According to MS2, Sc replacing Ti in cubic Laves phase TiCo₂ (with 25% scandium) has a density of states within about 0.4 eV of the Fermi level of 1.264 states/eV per atom. At the r2SCAN level, B substituting for C in Ti2HfCN2 [I4/mmm] (1 in 5) shows a density of states within about 0.4 eV of the Fermi level of 0.349 states/eV per atom. According to MACE-MPA-0 (machine-learned potential), AlGaSb2 [P-4m2] has a volume of 30 Å³ per atom. According to PBEsol, a neutral Ge antisite on the Si site (next to 1 Ge and 3 Sn) in Sn₂GeSi [P3m1, #156] (32-atom supercell, referenced to the pure elements) has a formation energy of -0.2 eV. According to PBE, a film with its surfaces parallel to the (001) planes of LaSe (thickness ~9 Å, Sc replacing the outermost La atoms) has a density of states within about 0.2 eV of the Fermi level of 0.669 states/eV per atom. According to PBEsol, the (110) facet of In₄AlN₅ [C2/m, #12] (9.1 Å thick film) has a surface energy of 1.9 J/m². According to PBEsol, the (112̄0) facet of w-AlN (9.4 Å thick film) has a theoretical smallest direct gap of 2.966 eV. In the lab, bulk AlN (wurtzite, P63mc) shows a band gap of 6.2 eV (298 K). At the r²SCAN+SOC level, the (110) facet of Heusler TiRu₂Al [Fm3̄m, #225] (17.0 Å thick film) (remark: doubtful: it includes the strain energy of another functional's geometry) shows a surface energy of 2.5 J/m². According to LDA, the (001) surface of Pt2Mo-type VNi2 [Immm] (7.4 Å film) has a surface energy of 3.3 J/m². At the PBE level, the (112̄0) facet of CsNaCl₂ [R3̄m, #166] (4.4 Å thick film) shows a mean distance to the nearest neighbour of 2.848 Å, a distance between the film's outermost nuclei of 2.851 Å and a shortest distance between two atoms of 2.686 Å. According to PET-OMat-S (machine-learned potential), As replacing Si (site 3 of 3) in Sn₂GeSi₅ [Cmm2, #35] (site fraction 1/20) has a substitution energy of 0.0 eV. At the MACE-MPA-0 (machine-learned potential) level, Ru₂PtNi [Cm, #8] shows a shear modulus (Hill average) of 128.3 GPa, a Young's modulus (Hill average) of 330.7 GPa, a Poisson's ratio (Hill average) of 0.288, a longitudinal speed of sound in a polycrystal of 5.597 km/s, a transverse speed of sound in a polycrystal of 3.053 km/s and an elastic Debye temperature of 423.2 K. At the PBEsol level, P substituting for S in Zn6SSe5 [P3m1] (1 in 4) (remark: doubtful) shows a net spin moment of the cell of 0.324 μB and a largest spin moment on one atom of 0.044 μB. According to r²SCAN+D3(BJ), Cl substituting for O in ferroelectric LiNbO3 [R3c] (1 in 24) has a net spin moment of the cell of 1 μB and a largest spin moment on one atom of 0.201 μB. At the PBEsol level, the (110) facet of pyrite-type IrO₂ (6.9 Å thick film) shows a mean distance to the nearest neighbour of 1.929 Å, a distance between the film's outermost nuclei of 6.457 Å and a shortest distance between two atoms of 1.885 Å. According to HSEsol, the (110) facet of B3 AlAs (14.1 Å thick film) has an electron affinity of 4.3 eV. In experiments on AlAs (F-43m), the electron affinity is 3.5 eV (approximate value).